First-principles data

At the r2SCAN level, NiWSb2 (space group P6_3/mmc, No. 194) shows a density ρ of 10.77 g/cm^3, an average nearest-neighbor distance ⟨dNN⟩ of 2.614 Å, an a-axis length of 3.787 Å, a cell parameter along the c axis of 12.07 Å and an average distance from the Sb site to its 6 nearest neighbors of 2.659 Å.
According to OFR2, Mo3VSe4Te4 (space group Pm, No. 6) has a density of states N(E) averaged over approximately EF ± 0.4 eV of 0.383 states/eV per atom.
At the PBEsol level, Na2LiSbS4 (space group I-4) (remark: doubtful) shows a harmonic mean of the directional hole effective masses of 1.415 m0.
At the LDA level, C20H16Br4FeS8Se8 (space group P-1, No. 2) (-1.6% biaxial strain in the (010) plane) shows a magnetic moment per atom of 0.08 μB/atom.
At the PBEsol level, ScBi2FeO6 (space group R-3, No. 148) shows a V/N of 13.0 Å³ per atom.
At the PBEsol level, a sheet of CdBr2 (+2% uniaxial strain in its plane, at right angles to a shortest lattice vector, other dimensions held) shows a lowest q = 0 optical phonon frequency ν_opt (minus sign if imaginary) of 74.42 1/cm.
At the HSE06 level, CaMg (space group Pnma, No. 62) shows a density of states N(E) averaged over approximately EF ± 0.2 eV of 0.564 states/eV per atom.
At the PBEsol level, Ga2AlP3 (space group Cm) (+2% biaxial strain in the (010) plane) shows a V/N of 20.8 Å³ per atom.
At the PET-OMAD-S+D3(BJ) (machine-learned potential) level, ordered RbTe0.75Se0.25 (space group Pm, No. 6) (+3% biaxial strain in the (001) plane) shows a total energy per atom referenced to zero strain of 6.465 meV per atom and an average in-plane stress (σxx + σyy)/2 (tensile > 0) of 0.912 GPa.
According to vdW-DF2, Li2MgI4 (space group Cmmm) has a bulk modulus K of 20 GPa.
According to GW (G₀W₀@r2SCAN), BiAs3Se6 (space group P2_1/m, No. 11) (+1.5% biaxial strain in the (001) plane, other dimensions held) has a theoretical lowest direct bandgap of 1.170 eV.
According to PET-OMat-S (machine-learned potential), Hf3TaN (space group Pm-3m, No. 221) has a lowest q = 0 optical phonon frequency ν_opt (minus sign if imaginary) of 118.8 1/cm.